[r²SCAN+rVV10] amorphous silicon nitride with 20 at.% incorporated H (SiN:H, simulated as Si44N62H26), one CO2 molecule, solute at rest in its lowest-energy site in one amorphous cell, centred 1.85 Å from the nearest atom of the solute-free host, minimum solute–host separation r(O–H) = 2.11 Å (remark: the glass is a bond-switching model; for the intact gas, which may also react with the glass): highest harmonic vibrational wavenumber of the guest in the rigid glass = 2410 cm⁻¹, 2nd highest harmonic frequency from the guest-only partial Hessian = 1350 cm⁻¹, 3rd largest harmonic wavenumber of the guest species with the host immobilized = 610 cm⁻¹, 4th highest guest harmonic frequency in the frozen-host approximation = 460 cm⁻¹, 5th highest guest harmonic frequency in the frozen-host approximation = 270 cm⁻¹, 6th highest guest harmonic frequency in the frozen-host approximation = 220 cm⁻¹
[r²SCAN+rVV10] a-Si:H supercell of composition H12Si108 (hydrogen atomic fraction 10%), one HF molecule, at one cell's bottleneck, in a ring of 7 Si atoms, centred 1.93 Å from the nearest atom of the undisturbed glass, closest contact H to Si 1.87 Å, at the transition state (remark: a learned potential made the glass; for the intact gas, which may also react with the glass): highest harmonic vibrational wavenumber of the guest in the rigid glass = 1960 cm⁻¹, 2nd highest harmonic frequency from the guest-only partial Hessian = 640 cm⁻¹, 3rd largest harmonic wavenumber of the guest species with the host immobilized = 470 cm⁻¹, 4th highest guest harmonic frequency in the frozen-host approximation = 300 cm⁻¹, 5th highest guest harmonic frequency in the frozen-host approximation = 250 cm⁻¹
[r²SCAN+rVV10] amorphous HfO2, one H2O molecule, at one cell's lowest site, centred 2.08 Å from the nearest atom of the undisturbed glass, closest contact H to O 1.43 Å, at rest (remark: a learned potential made the glass; bonds of the glass change; for the intact gas, which may also react with the glass): 7th highest guest harmonic frequency in the frozen-host approximation = 450 cm⁻¹, 8th highest guest harmonic frequency in the frozen-host approximation = 370 cm⁻¹, 9th highest guest harmonic frequency in the frozen-host approximation = 260 cm⁻¹
[r²SCAN+rVV10] amorphous hydrogenated silicon carbide (a-SiC:H) containing 42 at.% hydrogen (Si40C44H60 model), one Kr atom, solute at rest in its lowest-energy site in one amorphous cell, centred 2.23 Å from the nearest atom of the solute-free host, minimum solute–host separation r(Kr–H) = 2.48 Å (remark: the glass is a bond-switching model): highest harmonic vibrational wavenumber of the guest in the rigid glass = 130 cm⁻¹, 2nd highest harmonic frequency from the guest-only partial Hessian = 80 cm⁻¹, 3rd largest harmonic wavenumber of the guest species with the host immobilized = 70 cm⁻¹
[r²SCAN+rVV10] amorphous SiO2 with one OH group to six Si (modelled as Si36O75H6), one H2 molecule, at one cell's bottleneck, in a ring of 10 Si and 10 O atoms, centred 1.65 Å from the nearest atom of the undisturbed glass, closest contact H to H 2.01 Å, at the transition state (remark: the glass is a bond-switching model): highest harmonic vibrational wavenumber of the guest in the rigid glass = 4430 cm⁻¹, 2nd highest harmonic frequency from the guest-only partial Hessian = 640 cm⁻¹, 3rd largest harmonic wavenumber of the guest species with the host immobilized = 550 cm⁻¹, 4th highest guest harmonic frequency in the frozen-host approximation = 490 cm⁻¹, 5th highest guest harmonic frequency in the frozen-host approximation = 410 cm⁻¹
[r²SCAN+rVV10] amorphous-phase SiO2, one Xe atom, at the transition state in the bottleneck of one simulation cell, within a ring of 9 Si and 9 O, centered 2.21 Å from the nearest atom of the unperturbed glass, shortest contact Xe···O 2.81 Å (remark: a learned potential made the glass): highest harmonic vibrational wavenumber of the guest in the rigid glass = 170 cm⁻¹, 2nd highest harmonic frequency from the guest-only partial Hessian = 80 cm⁻¹
[r²SCAN+rVV10] amorphous silicon oxycarbide with 9% C and no H (modelled as Si42C10O64), one H2O molecule, at one cell's bottleneck, in a ring of 7 Si, 2 C and 5 O atoms, centred 1.54 Å from the nearest atom of the undisturbed glass, closest contact H to O 1.69 Å, at the transition state (remark: the glass is a bond-switching model; for the intact gas, which may also react with the glass): 7th highest guest harmonic frequency in the frozen-host approximation = 390 cm⁻¹, 8th highest guest harmonic frequency in the frozen-host approximation = 300 cm⁻¹
[r²SCAN+rVV10] organosilicate glass (SiCOH) with one methyl group to each Si (modelled as Si22C22O33H66), one NH3 molecule, at one cell's lowest site, centred 2.37 Å from the nearest atom of the undisturbed glass, closest contact H to O 2.27 Å, at rest (remark: the glass is a bond-switching model): highest harmonic vibrational wavenumber of the guest in the rigid glass = 3550 cm⁻¹, 2nd highest harmonic frequency from the guest-only partial Hessian = 3530 cm⁻¹, 3rd largest harmonic wavenumber of the guest species with the host immobilized = 3430 cm⁻¹, 4th highest guest harmonic frequency in the frozen-host approximation = 1660 cm⁻¹, 5th highest guest harmonic frequency in the frozen-host approximation = 1630 cm⁻¹, 6th highest guest harmonic frequency in the frozen-host approximation = 1090 cm⁻¹
[r²SCAN+rVV10] amorphous TiO2, one Ar atom, at one cell's lowest site, centred 2.11 Å from the nearest atom of the undisturbed glass, closest contact Ar to O 2.61 Å, at rest (remark: a learned potential made the glass): highest harmonic vibrational wavenumber of the guest in the rigid glass = 210 cm⁻¹, 2nd highest harmonic frequency from the guest-only partial Hessian = 200 cm⁻¹, 3rd largest harmonic wavenumber of the guest species with the host immobilized = 130 cm⁻¹
[r²SCAN+rVV10] organosilicate glass (SiCOH) with CH2 as a quarter of its bridges (modelled as Si32C16O48H32), one NO molecule, at one cell's lowest site, centred 2.3 Å from the nearest atom of the undisturbed glass, closest contact N to H 2.57 Å, at rest (remark: the glass is a bond-switching model; the search can miss sites where the gas takes an electron or reacts): highest harmonic vibrational wavenumber of the guest in the rigid glass = 1990 cm⁻¹, 2nd highest harmonic frequency from the guest-only partial Hessian = 150 cm⁻¹, 3rd largest harmonic wavenumber of the guest species with the host immobilized = 130 cm⁻¹, 4th highest guest harmonic frequency in the frozen-host approximation = 110 cm⁻¹, 5th highest guest harmonic frequency in the frozen-host approximation = 90 cm⁻¹, 6th highest guest harmonic frequency in the frozen-host approximation = 50 cm⁻¹
[r²SCAN+rVV10] amorphous fluorinated silicon oxide (SiOF) with 7 at.% fluorine (simulation cell Si36F8O68), one Kr atom, solute at rest in its lowest-energy site in one amorphous cell, centred 2.99 Å from the nearest atom of the solute-free host, minimum solute–host separation r(Kr–F) = 3.12 Å (remark: the glass is a bond-switching model): highest harmonic vibrational wavenumber of the guest in the rigid glass = 70 cm⁻¹, 2nd highest harmonic frequency from the guest-only partial Hessian = 50 cm⁻¹, 3rd largest harmonic wavenumber of the guest species with the host immobilized = 20 cm⁻¹
[r²SCAN+rVV10] hydrogenated amorphous carbon (a-C:H, 36 at.% H, C96H54 cell), one HF molecule, at one cell's bottleneck, in a ring of 24 C atoms, centred 1.69 Å from the nearest atom of the undisturbed glass, closest contact H to C 1.76 Å, at the transition state (remark: the glass is a bond-switching model): highest harmonic vibrational wavenumber of the guest in the rigid glass = 3270 cm⁻¹, 2nd highest harmonic frequency from the guest-only partial Hessian = 730 cm⁻¹, 3rd largest harmonic wavenumber of the guest species with the host immobilized = 570 cm⁻¹, 4th highest guest harmonic frequency in the frozen-host approximation = 360 cm⁻¹, 5th highest guest harmonic frequency in the frozen-host approximation = 150 cm⁻¹